DFT (PBEsol) gives Cu solute at the (11-24)[1-100] symmetrical tilt grain boundary in hcp Ru (one solute atom per 0.65 nm²) (remark: the same calculation in r2SCAN missed its lab check) a segregation energy from a substitutional site in bulk Ru (negative if bound) (most stable site) of -0.58 eV.

r2SCAN+rVV10 gives the 180° domain wall on (010) in polar orthorhombic (Pca21) HfO<sub>2</sub> (with the tetragonal pattern kept and the polar layers shifted by half a cell, at -3% biaxial strain across the polar axis) (remark: not checked against measurements) a calculated band gap (of a single domain, on the supercell's k-mesh) of 4.90 eV, a calculated band gap (with the walls, on the supercell's k-mesh) of 4.83 eV, a valence band edge relative to a single domain's of 0.08 eV and a conduction band edge relative to a single domain's of 0.01 eV.